{"formula": "amorphous InGaZnO_x (In/Ga/Zn molar ratio 10/1/1)", "case": "In atom (bonded to 6 O; 3.57 Å from the defect) at an O vacancy (charge 0; the missing O was bonded to 2 In and 1 Ga; nearest metals Ga at 1.8 Å, In at 2.1 Å, In at 2.6 Å, In at 3.1 Å and In at 3.2 Å)", "xc": "r2SCAN", "remark": "not checked against measurements; a learned potential made the glass; it may ionize in a larger cell; with the core hole its sign may differ", "initial-state In 1s binding-energy shift (relative to its element's mean in the defect-free film) [eV]": -0.04, "initial-state In 1s binding-energy shift (relative to the same atom without the defect) [eV]": 0.04}